Sc9Al3N2 (P-3m1, No. 164), under 8 GPa | DFT (LDA) (remark: doubtful: the average over energy may be far from the value at the Fermi level itself, and can even change the other way) | density of states within about 0.4 eV of the Fermi level: 0.725 states/eV per atom
Ni6Cu5Al (Immm, No. 71), uniaxial [010] strain of +2% | DFT (r2SCAN) | density of states within about 0.4 eV of the Fermi level: 1.002 states/eV per atom | energy relative to the unstrained cell: 0.936 meV/atom | uniaxial stress, positive in tension: 1.475 GPa
MgNi2Te3 (P6_322, No. 182), -0.8% (0001) biaxial strain | hybrid DFT (HSE06) | density of states within about 0.4 eV of the Fermi level: 0.418 states/eV per atom | energy relative to the unstrained cell: 0.942 meV/atom | mean in-plane stress, positive in tension: -0.887 GPa
LuLa3O (Pm-3m) | LDA (VWN) | density of states within about 0.4 eV of the Fermi level: 0.936 states/eV per atom
VGe2 (vanadium digermanide) (Pnma, No. 62) | optB88-vdW | density of states within about 0.4 eV of the Fermi level: 0.730 states/eV per atom
Bi3RuSc2O9 (P-3m1, No. 164) | DFT (r2SCAN) | density of states within about 0.4 eV of the Fermi level: 0.279 states/eV per atom | spin polarisation near the Fermi level: -65.04 % | largest spin moment on one atom: 0.959 μB
FeCoPd4Ni10 (C2/m), +0.5% uniaxial strain along [010] | DFT (r2SCAN) | density of states within about 0.4 eV of the Fermi level: 0.984 states/eV per atom | spin polarisation near the Fermi level: -66.57 % | largest spin moment on one atom: 3.121 μB | energy relative to the unstrained cell: 0.208 meV/atom | uniaxial stress, positive in tension: 1.017 GPa
La6CuPdAl6Si4 (P-62m, No. 189) | DFT-PBEsol | density of states within about 0.4 eV of the Fermi level: 0.502 states/eV per atom